Calculated properties

According to r2SCAN meta-GGA, Ca<sub>2</sub>IrO<sub>4</sub>(11-20) surface in #189 (remark: on the CaO side of (11−20), next to Ca and O) has a r2SCAN energy of H<sub>2</sub> fragments coadsorbed on neighboring sites of -1.61 eV.
According to r2SCAN meta-GGA, In<sub>4</sub>Sb<sub>3</sub>Se(102) surface in #121 (remark: on (102), next to In and Sb) has a r2SCAN energy of H<sub>2</sub> fragments coadsorbed on neighboring sites of 0.55 eV.